Within PBEsol on HSE06 geometries, the vacancy-Al pair (V_O–Al_Y) in cubic Y2O3 (charge +1, spin 1/2, on the Y site with 6 O at a mean 2.28 Å, about C1 symmetry, nucleus: Y with 5 O at 2.20 to 2.34 Å, 4.1 Å from the atom with the most spin) is found to have a net spin on the atom (in its Voronoi cell) of 0.208 electrons.

Interstitial H (charge +1; 0.3 Å into the Si from the interface; nearest its centre are H at 0.0 Å, Si at 1.7 Å and Si at 1.7 Å) in a stack of Si(001)–SiO2 interface model 2 was studied in PBEsol on HSE06 geometries (remark: atoms' shifts narrowly missed their lab check; one small model of the interface), where its initial-state O 1s binding-energy shift caused by the defect (one atom 3.8 Å from the defect's centre) equals 0.41 eV.